Calculated properties

According to PET-OMat-S (machine-learned potential), Au2GaBS4 in I-4 has a formation energy of -0.2 eV/atom.
At the DFT-PBEsol level, Mg2NiZn in Fm-3m shows a formation energy of -0.1 eV/atom.
According to DFT-r2SCAN, Hg3Zn3S5Se in P3m1 has a formation energy of -0.6 eV/atom.
According to MACE-MPA-0 (machine-learned potential), Sr2Rh in Fm-3m has a formation energy of -0.2 eV/atom.
According to r2SCAN+SOC, Sn2SiGe2 in R3m has a formation energy of 0.1 eV/atom.
At the optB88-vdW level, HfTiIr6 in Fm-3m shows a formation energy of -0.8 eV/atom.
According to r2SCAN+D3(BJ), Hf2Te5Se in Pm has a formation energy of -0.8 eV/atom.
At the r2SCAN+rVV10 level, Ga4Al2P5Sb in P3m1 (remark: doubtful: it includes the strain energy of another functional's geometry) shows a formation energy of -0.4 eV/atom.
At the MACE-MPA-0 (machine-learned potential) level, TiTe2 (titanium ditelluride) in Pbcn shows a formation energy of -0.6 eV/atom. When TiTe2 (P-3m1) is measured, the formation enthalpy is -50.9 kcal/mol.
According to MACE-MPA-0 (machine-learned potential), WNb2 in P-1 has a formation energy of 0.0 eV/atom.
According to SCAN, Ti2Au in I4/mmm has a formation energy of -0.5 eV/atom.
According to DFT (LDA), La2NiSb in Amm2 has a formation energy of -0.7 eV/atom.